Simulation summary

Compound  System  Method  Remark  C_Q(⁷¹Ga) [MHz]  Electric field gradient asymmetry parameter
a-InGaZnO₄ at a low density of 5.24 g/cm³  Ga atom (bonded to 4 O; 3.40 Å from the defect) at an O vacancy (charge 0; the missing O was bonded to 2 In and 2 Zn; nearest metals In at 1.5 Å, Zn at 2.3 Å, In at 2.3 Å, Zn at 3.3 Å and Ga at 3.4 Å)  DFT-r2SCAN  such values missed their lab check; a learned potential made the glass  16.5  0.72